Simulation summary

HSE06, on the structure from r²SCAN+rVV10 gives B6CsO12Sb (No. 146) a high-frequency dielectric constant (HSE06) of 2.38. r²SCAN predicts that MgTe2O5 (Pbcn) has a crystal density of 5.11 g/cm³, a signed distance to the hull of all other phases (positive above) of 10 meV atom⁻¹ and a cohesion energy of 4.16 eV atom⁻¹. HSE06 predicts that RbF3 (Pnnm) has a theoretical direct band gap of 4.41 eV. optB88-vdW gives LuScSe3 (R-3) a crystal density of 5.89 g/cm³. r²SCAN+rVV10 predicts that I6InNaRb2 (No. 225) has a total magnetic moment per atom of 0.00 μB/atom. r²SCAN gives CoP2 (No. 58) a total magnetic moment per atom of 0.00 μB/atom. r²SCAN predicts that InNbS2 (No. 187) has a crystal density of 5.41 g/cm³, a signed distance to the hull of all other phases (positive above) of -25 meV atom⁻¹, a cohesion energy of 4.73 eV atom⁻¹ and a DOS at the Fermi level of 0.38 per eV per atom. r²SCAN+U predicts that 2H-BaNiO3 (No. 194) has a theoretical direct band gap of 2.00 eV. r²SCAN gives BaHg2 (No. 191) a phonon-limited resistivity along the most conductive direction at room temperature of 47.91 μΩ-cm, a resistivity anisotropy ρ_max/ρ_min of 1.00, a phonon-limited resistivity at 77 K from the Ziman formula (r2SCAN) of 11.48 μΩ-cm, a phonon-limited (1/ρ)(dρ/dT) at room temperature from r2SCAN of 0.34 % per K, a τ_Drude (300 K, r2SCAN) of 5.9 fs and a plasma energy ħω_p (r2SCAN) of 4.15 eV. HSE06 gives cubic AsB (No. 216) a formation energy from the elements of -0.11 eV atom⁻¹. HSE06 predicts that CaH6Pt (No. 216) has a theoretical band gap of 4.25 eV. r²SCAN+rVV10 predicts that Nb2O5 (No. 5) has a formation energy from the elements of -2.59 eV atom⁻¹. Experiment gives Nb2O5 (phase not stated) a formation enthalpy of -455.2 kcal/mol (298 K, combustion calorimetry). a learned potential, Reuss's bound at 300 K, on a structure that the potential relaxed and DFT didn't predicts that Cu4PS (No. 123) has a Reuss bulk modulus at room temperature from a machine-learning interatomic potential of 98.4 GPa. a learned potential, Reuss's bound at 300 K, on a structure that the potential relaxed and DFT didn't gives CuZn3 (No. 62) a Reuss bulk modulus at room temperature from a machine-learning interatomic potential of 91.1 GPa. r²SCAN+rVV10 gives Li2NO2V (No. 36) a volume per atom of 10.6 Å^3/atom. r²SCAN predicts that AsBLi2O4 (No. 9) has an electronic dielectric constant of 2.50, a frequency of the lowest Γ-point optical mode of 75 cm-1 and a highest zone-centre phonon wavenumber with the longitudinal-optical (LO) correction of 1487 cm-1.